| Formula | Space group | Functional | Mass per unit volume [g/cm³] | E_compound − E_competing phases [meV atom⁻¹] | Cohesion energy [eV per atom] | DOS(E_F) [per eV per atom] | measured |
|---|---|---|---|---|---|---|---|
| bismuth (Bi) | R-3m | r2SCAN+rVV10 | 9.51 | 24 | 2.52 | 0.13 | Bi (A7, R-3m): density 9.8 g/cm³ (293 K); Bi (rhombohedral, R-3m): cohesive energy 2.18 eV per atom |